Bi2PoS2 in P21/c by r2SCAN+rVV10 => density 7.70 g/cm^3, energy relative to competing phases 97 meV per atom, cohesive energy (E_coh) 3.00 eV per atom
TaRhSn in P63/mmc by r2SCAN => density 12.99 g/cm^3, energy relative to competing phases 233 meV per atom, cohesive energy (E_coh) 5.80 eV per atom, DOS at EF 0.60 per eV per atom
BiNaSr in Pnma by r2SCAN+rVV10 => density 5.34 g/cm^3, cohesive energy (E_coh) 2.79 eV per atom
YThTeBr5 in Pm by r2SCAN+rVV10 => density 5.71 g/cm^3, energy relative to competing phases 59 meV per atom, cohesive energy (E_coh) 4.44 eV per atom
β-MnO2 in P42/mnm by r2SCAN+rVV10 => density 5.29 g/cm^3, cohesive energy (E_coh) 5.13 eV per atom [experiment: density 5.06 g/cm³ (pyrolusite, single crystal), cohesive energy 4.4716 eV per atom (tetragonal, 0 K)]
BaFe5O7 in P1 by r2SCAN+U => density 5.21 g/cm^3, energy relative to competing phases 59 meV per atom
Ni2SbTe2Tl in P63/mmc by r2SCAN => density 8.28 g/cm^3, cohesive energy (E_coh) 3.32 eV per atom, DOS at EF 0.62 per eV per atom
Cd3GaSb3 in P212121 by r2SCAN+rVV10 => density 6.19 g/cm^3, energy relative to competing phases 54 meV per atom, cohesive energy (E_coh) 2.25 eV per atom
FeGeLi2O4 in Cm by r2SCAN+U => density 4.69 g/cm^3, energy relative to competing phases 78 meV per atom
tantalum phosphide (TaP) in P63/mmc by r2SCAN => density 10.99 g/cm^3, cohesive energy (E_coh) 6.20 eV per atom, DOS at EF 0.57 per eV per atom [experiment: TaP (I41md): density 11.143 g/cm³ (X-ray)]
In4Se4SnTe in R3m by r2SCAN+rVV10 => density 5.49 g/cm^3, energy relative to competing phases 25 meV per atom, cohesive energy (E_coh) 3.29 eV per atom
Al3CuNi in P3m1 by r2SCAN => density 4.82 g/cm^3, energy relative to competing phases -10 meV per atom, cohesive energy (E_coh) 4.32 eV per atom, DOS at EF 0.19 per eV per atom
AgCl4Ni in P-1 by r2SCAN+rVV10 => density 3.98 g/cm^3, energy relative to competing phases 29 meV per atom, cohesive energy (E_coh) 3.04 eV per atom
orthorhombic germanium monosulfide in Pnma by r2SCAN+rVV10 => density 4.12 g/cm^3, energy relative to competing phases 20 meV per atom, cohesive energy (E_coh) 3.85 eV per atom [experiment: density 4.2 g/cm³ (orthorhombic, B16 type), cohesive energy 715 kJ/mol, or 3.71 eV per atom (heats of formation)]
cobalt tetrafluoride (CoF4) in P21/c by r2SCAN => density 3.68 g/cm^3, energy relative to competing phases -50 meV per atom, cohesive energy (E_coh) 3.46 eV per atom
strontium hexafluorosilicate (SrSiF6) in Cmc21 by r2SCAN => density 3.68 g/cm^3, energy relative to competing phases 16 meV per atom, cohesive energy (E_coh) 5.26 eV per atom
La2Ir3Si5 in Ibam by r2SCAN => density 9.39 g/cm^3, energy relative to competing phases -9 meV per atom, cohesive energy (E_coh) 6.28 eV per atom, DOS at EF 0.36 per eV per atom
CoKO8W2 in P-3m1 by r2SCAN => density 5.29 g/cm^3, energy relative to competing phases 85 meV per atom, cohesive energy (E_coh) 5.75 eV per atom
BiBrPbTe2 in Pnma by r2SCAN+rVV10 => density 7.05 g/cm^3, energy relative to competing phases 91 meV per atom, cohesive energy (E_coh) 2.89 eV per atom
MgO4Te in P2/c by r2SCAN => density 5.43 g/cm^3, cohesive energy (E_coh) 4.33 eV per atom
Br2CdSeSn in Pnma by r2SCAN+rVV10 => density 5.35 g/cm^3, energy relative to competing phases 41 meV per atom, cohesive energy (E_coh) 2.87 eV per atom
AuLa2Tl in Pmma by r2SCAN => density 9.71 g/cm^3, energy relative to competing phases 49 meV per atom, cohesive energy (E_coh) 4.00 eV per atom, DOS at EF 0.96 per eV per atom
AlMn8Nb3 in P3m1 by r2SCAN => density 7.35 g/cm^3, energy relative to competing phases 24 meV per atom, cohesive energy (E_coh) 4.13 eV per atom, DOS at EF 0.69 per eV per atom
Br2Cl7Fe2Tl3 in Cm by r2SCAN+U+rVV10 => density 5.20 g/cm^3